[transition-state theory with Eckart tunneling on CCSD(T)//ωB97X-D3(BJ)] the gas-phase protolysis BCl3 + CH3CH2OH → BCl2OCH2CH3 + HCl (remark: the same calculation in ωB97M-V missed its lab check on rates): common logarithm of the high-pressure limiting rate coefficient in cm³ molecule⁻¹ s⁻¹ at 100 °C = -17.5, common logarithm of the high-pressure limiting rate coefficient in cm³ molecule⁻¹ s⁻¹ at 200 °C = -16.8, common logarithm of the high-pressure limiting rate coefficient in cm³ molecule⁻¹ s⁻¹ at 300 °C = -16.4, common logarithm of the high-pressure limiting rate coefficient in cm³ molecule⁻¹ s⁻¹ at 400 °C = -16.0
[transition-state theory with Eckart tunneling on PBE0-D3(BJ)//ωB97X-D3(BJ)] gas-phase protolysis Ta((CH3)3CN)(N(CH3)2)3 + H2O2 → Ta((CH3)3CN)(N(CH3)2)2(OOH) + HN(CH3)2 (remark: the same calculation in ωB97M-V missed its lab check on rates; part of the path wasn't followed, so the barrier may be higher; overstated, as the saddle lies below the reactants): common logarithm of the high-pressure limiting rate coefficient in cm³ molecule⁻¹ s⁻¹ at 100 °C = -10.8, common logarithm of the high-pressure limiting rate coefficient in cm³ molecule⁻¹ s⁻¹ at 200 °C = -11.7, common logarithm of the high-pressure limiting rate coefficient in cm³ molecule⁻¹ s⁻¹ at 300 °C = -12.3, common logarithm of the high-pressure limiting rate coefficient in cm³ molecule⁻¹ s⁻¹ at 400 °C = -12.6
[transition-state theory with Eckart tunneling on CCSD(T)//ωB97X-D3(BJ)] the gas-phase protolysis PtF6 + HCl → PtClF5 + HF (remark: the same calculation in ωB97M-V missed its lab check on rates; a large T1 diagnostic; overstated, as the saddle lies below the reactants; strong spin-orbit coupling is left out; its basis overbinds saddles with such heavy atoms, so the barrier is probably too low): common logarithm of the high-pressure limiting rate coefficient in cm³ molecule⁻¹ s⁻¹ at 100 °C = -13.3, common logarithm of the high-pressure limiting rate coefficient in cm³ molecule⁻¹ s⁻¹ at 200 °C = -12.8, common logarithm of the high-pressure limiting rate coefficient in cm³ molecule⁻¹ s⁻¹ at 300 °C = -12.4, common logarithm of the high-pressure limiting rate coefficient in cm³ molecule⁻¹ s⁻¹ at 400 °C = -12.2
[transition-state theory with Eckart tunneling on r²SCAN-D4//ωB97X-D3(BJ)] gas-phase reaction Pt(CH₃)₂(CO)₂ + CH₃CH₂OH → Pt(CH₃CH₂O)(CH₃)(CO)₂ + CH₄ (remark: the same calculation in ωB97M-V missed its lab check on rates): common logarithm of the high-pressure limiting rate coefficient in cm³ molecule⁻¹ s⁻¹ at 100 °C = -33.5, common logarithm of the high-pressure limiting rate coefficient in cm³ molecule⁻¹ s⁻¹ at 200 °C = -29.8, common logarithm of the high-pressure limiting rate coefficient in cm³ molecule⁻¹ s⁻¹ at 300 °C = -27.3, common logarithm of the high-pressure limiting rate coefficient in cm³ molecule⁻¹ s⁻¹ at 400 °C = -25.5
[transition-state theory with Eckart tunneling on PBE0-D3(BJ)//ωB97X-D3(BJ)] gas-phase ligand exchange Ti(N(CH3)2)3Cp + AlCl3 → Ti(N(CH3)2)2CpCl + Al(N(CH3)2)Cl2 (remark: not checked against measurements; in ωB97M-V at 300 °C it's limited by collisions, so only an upper bound; overstated, as the saddle lies below the reactants): common logarithm of the high-pressure limiting rate coefficient in cm³ molecule⁻¹ s⁻¹ at 100 °C = -9.6, common logarithm of the high-pressure limiting rate coefficient in cm³ molecule⁻¹ s⁻¹ at 200 °C = -9.6, common logarithm of the high-pressure limiting rate coefficient in cm³ molecule⁻¹ s⁻¹ at 300 °C = -9.5, common logarithm of the high-pressure limiting rate coefficient in cm³ molecule⁻¹ s⁻¹ at 400 °C = -9.5
[transition-state theory with Eckart tunneling on ωB97M-V//ωB97X-D3(BJ)] vapor-phase protolysis WOF₄ + (CH₃)₂NNH₂ -> WO(CH₃N(CH₃)NH)F₃ + HF (remark: this method missed its lab check on rates; overstated, as the saddle lies below the reactants): common logarithm of the high-pressure limiting rate coefficient in cm³ molecule⁻¹ s⁻¹ at 100 °C = -14.1, common logarithm of the high-pressure limiting rate coefficient in cm³ molecule⁻¹ s⁻¹ at 200 °C = -14.4, common logarithm of the high-pressure limiting rate coefficient in cm³ molecule⁻¹ s⁻¹ at 300 °C = -14.6, common logarithm of the high-pressure limiting rate coefficient in cm³ molecule⁻¹ s⁻¹ at 400 °C = -14.6
[transition-state theory with Eckart tunneling on ωB97M-V//ωB97X-D3(BJ)] gas-phase reaction Hf(CH3)2Cp2 + SiCl(OSiH3)3 → Hf(CH3)2CpCl + Si(OSiH3)3(cyclo[CHCHCHCHCH]), second reactant: a molecular model of a chloride; surface modeled: silica (remark: not checked against measurements): common logarithm of the high-pressure limiting rate coefficient in cm³ molecule⁻¹ s⁻¹ at 100 °C = -38.5, common logarithm of the high-pressure limiting rate coefficient in cm³ molecule⁻¹ s⁻¹ at 200 °C = -34.1, common logarithm of the high-pressure limiting rate coefficient in cm³ molecule⁻¹ s⁻¹ at 300 °C = -31.1, common logarithm of the high-pressure limiting rate coefficient in cm³ molecule⁻¹ s⁻¹ at 400 °C = -29.1
[transition-state theory with Eckart tunneling on r²SCAN-D4//ωB97X-D3(BJ)] gas-phase oxidative addition Rh(EtCp) + H2O → RhH(EtCp)(OH) (remark: the same calculation in ωB97M-V missed its lab check on rates; needs a change of spin, so may be far slower; another path, which needs no crossing of spins, may set the rate; may be far slower at low pressure): log10(k∞/cm³ molecule⁻¹ s⁻¹) at 100 °C on the singlet surface = -12.3, log10(k∞/cm³ molecule⁻¹ s⁻¹) at 200 °C on the singlet surface = -12.7, log10(k∞/cm³ molecule⁻¹ s⁻¹) at 300 °C on the singlet surface = -12.9, log10(k∞/cm³ molecule⁻¹ s⁻¹) at 400 °C on the singlet surface = -13.0
[transition-state theory with Eckart tunneling on PW6B95-D3(BJ)//ωB97X-D3(BJ)] oxidative addition IrH(PF₃)₃(g) + HCl(g) → IrH₂Cl(PF₃)₃(g) (remark: the same calculation in ωB97M-V missed its lab check on rates; may be far slower at low pressure): common logarithm of the high-pressure limiting rate coefficient in cm³ molecule⁻¹ s⁻¹ at 100 °C = -15.1, common logarithm of the high-pressure limiting rate coefficient in cm³ molecule⁻¹ s⁻¹ at 200 °C = -14.8, common logarithm of the high-pressure limiting rate coefficient in cm³ molecule⁻¹ s⁻¹ at 300 °C = -14.6, common logarithm of the high-pressure limiting rate coefficient in cm³ molecule⁻¹ s⁻¹ at 400 °C = -14.5
[transition-state theory with Eckart tunneling on r²SCAN-D4//ωB97X-D3(BJ)] homogeneous gas reaction in which Sn(CH₃)Cl₃ and Al(CH₃)₃ swap ligands to yield Sn(CH₃)₂Cl₂ and Al(CH₃)₂Cl (remark: not checked against measurements; overstated, as the saddle lies below the reactants): common logarithm of the high-pressure limiting rate coefficient in cm³ molecule⁻¹ s⁻¹ at 100 °C = -15.4, common logarithm of the high-pressure limiting rate coefficient in cm³ molecule⁻¹ s⁻¹ at 200 °C = -15.4, common logarithm of the high-pressure limiting rate coefficient in cm³ molecule⁻¹ s⁻¹ at 300 °C = -15.4, common logarithm of the high-pressure limiting rate coefficient in cm³ molecule⁻¹ s⁻¹ at 400 °C = -15.3
[transition-state theory with Eckart tunneling on PBE0-D3(BJ)//ωB97X-D3(BJ)] V(N(CH₃)₂)4(g) + CH₃(g) → V(CH₃NCH₂)(N(CH₃)₂)3(g) + CH₄(g) (remark: not checked against measurements): common logarithm of the high-pressure limiting rate coefficient in cm³ molecule⁻¹ s⁻¹ at 100 °C = -14.4, common logarithm of the high-pressure limiting rate coefficient in cm³ molecule⁻¹ s⁻¹ at 200 °C = -14.1, common logarithm of the high-pressure limiting rate coefficient in cm³ molecule⁻¹ s⁻¹ at 300 °C = -13.8, common logarithm of the high-pressure limiting rate coefficient in cm³ molecule⁻¹ s⁻¹ at 400 °C = -13.6
[transition-state theory with Eckart tunneling on PW6B95-D3(BJ)//ωB97X-D3(BJ)] gas-phase reaction (MeCp)Rh(1,3-chd) + CH₃OH → Rh(CH₃O)(1,3-chd) + MeCpH, MeCpH: 1-methylcyclopentadiene, chd: 1,3-cyclohexadiene (remark: the same calculation in ωB97M-V missed its lab check on rates): common logarithm of the high-pressure limiting rate coefficient in cm³ molecule⁻¹ s⁻¹ at 100 °C = -33.7, common logarithm of the high-pressure limiting rate coefficient in cm³ molecule⁻¹ s⁻¹ at 200 °C = -29.5, common logarithm of the high-pressure limiting rate coefficient in cm³ molecule⁻¹ s⁻¹ at 300 °C = -26.8, common logarithm of the high-pressure limiting rate coefficient in cm³ molecule⁻¹ s⁻¹ at 400 °C = -24.8
[transition-state theory with Eckart tunneling on PBE0-D3(BJ)//ωB97X-D3(BJ) (ωB97X-V for some structures)] the gas-phase ligand exchange WHBr4 + SiH4 → WH2Br3 + SiH3Br (remark: not checked against measurements; strong spin-orbit coupling is left out): common logarithm of the high-pressure limiting rate coefficient in cm³ molecule⁻¹ s⁻¹ at 100 °C = -19.5, common logarithm of the high-pressure limiting rate coefficient in cm³ molecule⁻¹ s⁻¹ at 200 °C = -18.2, common logarithm of the high-pressure limiting rate coefficient in cm³ molecule⁻¹ s⁻¹ at 300 °C = -17.3, common logarithm of the high-pressure limiting rate coefficient in cm³ molecule⁻¹ s⁻¹ at 400 °C = -16.7
[transition-state theory with Eckart tunneling on PBE0-D3(BJ)//ωB97X-D3(BJ)] gas-phase silylation Mo((CH3)3CN)2Cl2 + SiH4 → Mo((CH3)3CN)2(SiH3)Cl + HCl (remark: not checked against measurements): common logarithm of the high-pressure limiting rate coefficient in cm³ molecule⁻¹ s⁻¹ at 100 °C = -29.8, common logarithm of the high-pressure limiting rate coefficient in cm³ molecule⁻¹ s⁻¹ at 200 °C = -26.3, common logarithm of the high-pressure limiting rate coefficient in cm³ molecule⁻¹ s⁻¹ at 300 °C = -24.0, common logarithm of the high-pressure limiting rate coefficient in cm³ molecule⁻¹ s⁻¹ at 400 °C = -22.3
[transition-state theory with Eckart tunneling on PW6B95-D3(BJ)//ωB97X-D3(BJ)] homogeneous gas reaction in which Ta(CH₃)₃Cl₂ and Ga(CH₃)₃ swap ligands to yield Ta(CH₃)₄Cl and Ga(CH₃)₂Cl (remark: not checked against measurements; a lower saddle may exist): common logarithm of the high-pressure limiting rate coefficient in cm³ molecule⁻¹ s⁻¹ at 100 °C = -17.4, common logarithm of the high-pressure limiting rate coefficient in cm³ molecule⁻¹ s⁻¹ at 200 °C = -16.9, common logarithm of the high-pressure limiting rate coefficient in cm³ molecule⁻¹ s⁻¹ at 300 °C = -16.6, common logarithm of the high-pressure limiting rate coefficient in cm³ molecule⁻¹ s⁻¹ at 400 °C = -16.3
[transition-state theory with Eckart tunneling on PBE0-D3(BJ)//ωB97X-D3(BJ)] reaction WO₂Cl₂(g) + SiHCl₃(g) → WO₂(SiCl₃)Cl(g) + HCl(g) (remark: not checked against measurements): common logarithm of the high-pressure limiting rate coefficient in cm³ molecule⁻¹ s⁻¹ at 100 °C = -37.6, common logarithm of the high-pressure limiting rate coefficient in cm³ molecule⁻¹ s⁻¹ at 200 °C = -32.7, common logarithm of the high-pressure limiting rate coefficient in cm³ molecule⁻¹ s⁻¹ at 300 °C = -29.5, common logarithm of the high-pressure limiting rate coefficient in cm³ molecule⁻¹ s⁻¹ at 400 °C = -27.3